Computed values

Q: What does MACE-MPA-0 (machine-learned potential) give for PbBi₂HfO₆ (space group R3)?
A: The mean atomic volume is 16.3 Å^3/atom.

Task: estimate the PBEsol result for RhCu (space group R-3m).
Answer: mean atomic volume 12.6 Å^3/atom

Task: estimate the optB86b-vdW result for Sc₄Zr₂Bi₂ON (space group I4/mmm).
Answer: mean atomic volume 18.2 Å^3/atom

Q: What does PBEsol give for Ga₃AlPAs₃ (space group Pmm2) ((001) biaxial strain, ε = +1.5%)?
A: The mean atomic volume is 22.4 Å^3/atom.